AlSiCN (space group P3m1) (+3% biaxial strain in the (11-20) plane, other dimensions held) was studied in DFT (PBEsol), where its strain energy equals 28.59 meV/atom and its average in-plane stress (σxx + σyy)/2 (tensile > 0) equals 13.95 GPa.

Within DFT-LDA, Sc3CuAl2 (space group #123) is found to have a volume of 18 Å³/atom.

Within DFT (PBEsol), Sc2TiRu3Si3 (space group #38) is found to have a formation energy from the elements of -0.9 eV/atom.

Sc2PBi (space group #194) (+0.5% (11-20) biaxial strain) was studied in OFR2, where its volume equals 22 Å³/atom.

Within MS1, V2Mo3 (space group #166) is found to have a density of states within about 0.2 eV of the Fermi energy of 0.601 states/eV per atom.

Within DFT (PBEsol), Sc6Co4NiPd (space group #139) is found to have a density of states within about 0.4 eV of the Fermi energy of 0.618 states/eV per atom, a spin polarisation near the Fermi level of 6.30 %, a maximum zone-centre vibrational frequency of the computational cell of 291.3 cm^-1, a largest atomic spin magnetic moment of 0.348 μB and a ΔE_mix vs. P4/mmm Sc3Co2Pd and P4/mmm Sc3Co2Ni of 6.313 meV/atom.

Pd5Sn (space group #12) (+3% (010) biaxial strain) was studied in DFT (PBEsol), where its density of states within about 0.2 eV of the Fermi energy equals 0.739 states/eV per atom, its strain energy equals 12.01 meV/atom and its average in-plane stress (σxx + σyy)/2 (tensile > 0) equals 3.672 GPa.

Sr2Pd (space group #225) was studied in MACE-MPA-0 (machine-learned potential), where its volume equals 36 Å³/atom.

Within SCAN, NbRhSn half-Heusler is found to have a calculated energy band gap of 1.0 eV.

SrMn2Sb2 (space group #164) was studied in r2SCAN meta-GGA (remark: not the ground state; doubtful: it relaxed to a cell whose proportions differ from the given one's by over 8%), where its total magnetic moment per atom equals 2.0 μ_B/atom.

Within HSE06 hybrid DFT, Zn3Al (space group #221) is found to have a bulk elastic modulus of 73 GPa.

Within r2SCAN meta-GGA, GaAlNP (space group #156) (remark: without LO-TO splitting) is found to have an ω_max(Γ) of 735 cm^-1.

IrGaS (space group #31) was studied in GAM, where its formation energy from the elements equals -0.2 eV/atom.

ZrSn2S5Se (space group #156) (-0.8% (0001) biaxial strain) was studied in DFT-LDA, where its volume equals 22 Å³/atom.

BeO (beryllium monoxide) (space group #136) (-1% (110) biaxial strain) was studied in MGGAC, where its calculated minimum direct band gap equals 8.657 eV. Measurements on unstrained BeO (P63mc) find a band gap of 10.6 eV.

Within PET-MAD-S 1.6 (machine-learned potential), ScMg6Y (space group #123) is found to have a second-order elastic constant C44 of 38.34 GPa, a ν_VRH of 0.329, a vL (polycrystal) of 5.095 km/s, a transverse sound velocity vt of the polycrystalline aggregate of 2.572 km/s and a Debye characteristic temperature from elastic data of 296.1 K.

Within SevenNet-l3i5 (machine-learned potential), AgSnGaF6 (space group #143) (+3% biaxial strain parallel to (0001), zero out-of-plane strain) is found to have a strain energy of 6.174 meV/atom and an average in-plane stress (σxx + σyy)/2 (tensile > 0) of 2.049 GPa.

α-mercury(II) sulfide was studied in r²SCAN+rVV10, where its formation energy from the elements equals -0.3 eV/atom. In the lab, it shows a formation enthalpy of -58.2 kJ/mol (α (cinnabar), 298 K).

Nb2Rh4ZnHg (space group Cmmm) was studied in PET-MAD-S 1.6 (machine-learned potential) (remark: doubtful: it relaxed to a cell whose proportions differ from the given one's by over 8%), where its formation energy from the elements equals -0.4 eV/atom.

Within DFT (PBEsol), MgIn2Se4 (magnesium indium selenide) (space group #121) (remark: without LO-TO splitting) is found to have an ω_max(Γ) of 282 cm^-1.

ThTeF2 (space group #59) (-2.4% [001] uniaxial strain, lateral dimensions fixed) was studied in HSE06 hybrid DFT, where its calculated energy band gap equals 2.2 eV.

ordered Al2Zr0.5Ti0.5O5 (space group #38) was studied in HSE06 hybrid DFT, where its calculated minimum direct band gap equals 5.162 eV.

Within SevenNet-0 (machine-learned potential), LiGaSSe (space group I212121) is found to have a lowest ω_opt(Γ) (< 0 if imaginary) of 81.20 cm^-1.

Ga2AlB2P5 (space group R3m) was studied in PET-OMat-S (machine-learned potential), where its second-order elastic constant C44 equals 53.90 GPa, its ν_VRH equals 0.244, its Vickers hardness (empirical model) equals 9.284 GPa, its vL (polycrystal) equals 7.360 km/s, its transverse sound velocity vt of the polycrystalline aggregate equals 4.285 km/s and its Debye characteristic temperature from elastic data equals 550.4 K.

ordered TlGaS1.5Te0.5 (space group #156) was studied in r²SCAN+D3(BJ), where its volume equals 27 Å³/atom.

CdIn2SnAs4 (space group #121) was studied in DFT (PBEsol), where its second-order elastic constant C44 equals 33.99 GPa, its ν_VRH equals 0.302, its vL (polycrystal) equals 3.974 km/s, its transverse sound velocity vt of the polycrystalline aggregate equals 2.116 km/s and its Debye characteristic temperature from elastic data equals 231.7 K.

Within r²SCAN+D3(BJ), ZrSHCl (space group #160) is found to have a cell parameter a of 3.497 Å, a lattice parameter c of 19.17 Å, a density ρ of 3.920 g/cc, an average distance from each atom to its closest neighbor of 2.311 Å, a shortest bond length from Cl to its first coordination sphere of 2.632 Å and a maximum distance from Cl to its first-shell neighbors of 2.693 Å.

Within r2SCAN meta-GGA, La2SSe2 (space group Immm) is found to have a density ρ of 4.600 g/cc, an average distance from each atom to its closest neighbor of 2.968 Å, a cell parameter a of 4.268 Å, a cell parameter along the b axis of 5.894 Å, a lattice parameter c of 13.43 Å and a ⟨dNN⟩ (La site, 6-fold coordination) of 2.979 Å.

Within DFT (PBEsol), ordered Hf0.5Ti0.5As0.5P0.5 (space group #187) is found to have a room-temperature resistivity of 33 μΩ-cm.

Within PBEsol+D3(BJ), MgZn8 (space group #139) is found to have a density of states within about 0.2 eV of the Fermi energy of 0.267 states/eV per atom.

Within PET-OMat-S (machine-learned potential), SnHfGe2 (space group #156) (remark: without LO-TO splitting) is found to have an ω_max(Γ) of 220 cm^-1.

Within r2SCAN meta-GGA, InSc2Hf (space group P4/mmm) is found to have a room-temperature resistivity of 43 μΩ-cm.